Simulation summary

Task: estimate the r2SCAN+rVV10 result for BaAg2SiTe3S (Cm).
Answer: bulk modulus 31.3 GPa

Task: estimate the r²SCAN result for orthorhombic LaRh3Bi (Imma, No. 74).
Answer: Im ε_inter at ħω = 3 eV 14 and Im ε_inter at ħω = 5 eV 8.3

Q: What does r²SCAN give for orthorhombic LaAgZn2 (Pnma, No. 62)?
A: The Im ε_inter at ħω = 3 eV is 8.5 and the Im ε_inter at ħω = 5 eV is 5.9.

Q: What does r²SCAN give for cubic NiIrCuSn (F-43m, No. 216)?
A: The Ni 3d partial density of states at the Fermi level per eV per Ni atom is 0.86, the Ir 5d partial density of states at the Fermi level per eV per Ir atom is 0.67, the Cu 3d partial density of states at the Fermi level per eV per Cu atom is 0.13, the Sn 5s partial density of states at the Fermi level per eV per Sn atom is 0.036 and the Sn 5p partial density of states at the Fermi level per eV per Sn atom is 0.29.

Q: What does HSE06 give for (ClF2)(AsF6) (C2/c)?
A: The calculated minimum vertical gap between the valence and conduction bands is 5.77 eV and the bandgap calculated with spin–orbit coupling (SOC) is 5.71 eV.

Task: estimate the r²SCAN result for tetragonal CoRh2Ir (I4/mmm, No. 139).
Answer: slope of ln(magnetic moment) vs. ln(volume) 1.01 and bulk modulus 270 GPa

Q: What does r²SCAN give for trigonal CaZrTeO6 (P-31c, No. 163)?
A: The volume is 13.7 Å3/atom.

Q: What does r²SCAN give for YPtZn (P-62m)?
A: The V_zz(Y) is 1.28 ×10²¹ V/m², the asymmetry parameter of the electric field gradient at Y is 0.87, the V_zz(Zn) is 2.16 ×10²¹ V/m², the asymmetry parameter of the electric field gradient at Zn is 0.25, the size of the Zn NMR quadrupolar coupling C_Q is 6.37 MHz and the maximum zinc nuclear quadrupole resonance (NQR) frequency is 1.89 MHz.

Task: estimate the r2SCAN+rVV10 result for monoclinic BaSr2Al2P4 (C2/m, No. 12).
Answer: nearest-neighbour bond length d(Al–P) 2.30 Å, nearest-neighbour bond length d(Sr–P) 3.12 Å and nearest-neighbour bond length d(Ba–P) 3.20 Å

Task: estimate the r²SCAN result for tetragonal VW4Cr (P4/mmm, No. 123).
Answer: average Bader volume of V 10.0 Å³, average Bader volume of W 16.8 Å³ and average Bader volume of Cr 11.0 Å³

Task: estimate the r²SCAN result for orthorhombic La2NiCuCd4 (Amm2, No. 38).
Answer: Re(ε) at 633 nm 0.19 and Im(ε) at 633 nm 31

Task: estimate the r²SCAN result for tetragonal Hf5Mn4Ir (P4/mmm, No. 123).
Answer: occupation n_5d per Hf atom 3.1, occupied Hf 5d band center relative to the Fermi level -2.32 eV, occupation n_3d per Mn atom 5.9, occupied Mn 3d band center relative to the Fermi level -1.78 eV, occupation n_5d per Ir atom 8.0 and occupied Ir 5d band center relative to the Fermi level -3.61 eV

Task: estimate the r²SCAN result for YIrGa4 (Pmma).
Answer: V_zz(Y) 5.91 ×10²¹ V/m² and asymmetry parameter of the electric field gradient at Y 0.75

Q: What does r²SCAN give for tetragonal La2Pt3CuGe4 (P-4m2, No. 115)?
A: The density of states at the Fermi level is 0.44 per eV per atom.

Task: estimate the r²SCAN result for rhombohedral Ta2W4Mo (R-3m, No. 166).
Answer: intraband plasma frequency 6.04 eV, root mean square (RMS) electron velocity on the Fermi surface 7.85 ×10⁵ m/s, ρ_0 × λ 11.3 ×10⁻¹⁶ Ω m², minimum unscreened plasma frequency 5.35 eV, ω_p,max 6.36 eV and resistivity scaling figure of merit ρλ for the best axis 10.6 ×10⁻¹⁶ Ω m²

Q: What does r²SCAN give for tetragonal La2Pt4AgAs3 (P-4m2, No. 115)?
A: The V_zz(La) is 0.78 ×10²¹ V/m², the asymmetry parameter of the electric field gradient at La is 0.94, the size of the La NMR quadrupolar coupling C_Q is 3.89 MHz, the maximum lanthanum nuclear quadrupole resonance (NQR) frequency is 0.754 MHz, the V_zz(Ag) is 4.76 ×10²¹ V/m² and the asymmetry parameter of the electric field gradient at Ag is 0.00.

Task: estimate the r2SCAN+rVV10 result for C19H14FeNO3Re (P-1).
Answer: volume 10.2 Å3/atom

Q: What does r2SCAN+rVV10 give for rhombohedral La2BiTe (R-3m, No. 166)?
A: The nearest-neighbour bond length d(La–Bi) is 3.27 Å and the nearest-neighbour bond length d(La–Te) is 3.28 Å.

Q: What does r²SCAN give for hexagonal Gd3MnAlS7 (P6_3, No. 173)?
A: The magnetic moment per atom is 0.00 Bohr magnetons per atom.

Task: estimate the r²SCAN result for tetragonal HfTiRuRh (P4mm, No. 99).
Answer: Im ε_inter at ħω = 3 eV 20 and Im ε_inter at ħω = 5 eV 14

Task: estimate the r²SCAN result for YZr2As3 (Immm).
Answer: calculated bandgap 0.00 eV

Task: estimate the r²SCAN result for Ti4VIn3 (P4/mmm).
Answer: occupation n_5p per In atom 2.5 and occupied In 5p band center relative to the Fermi level -3.07 eV

Task: estimate the r²SCAN result for CaPt4Sb2 (P42/mnm).
Answer: Re(ε) at 633 nm -1.0 and Im(ε) at 633 nm 15

Q: What does r²SCAN give for orthorhombic Ti2Ni5Ir (Pbam, No. 55)?
A: The Ti 3d partial density of states at the Fermi level per eV per Ti atom is 0.16, the Ni 3d partial density of states at the Fermi level per eV per Ni atom is 0.63 and the Ir 5d partial density of states at the Fermi level per eV per Ir atom is 0.53.